First-principles data

At the r2SCAN level, AuSi [Pmma] shows a bulk modulus of 110 GPa.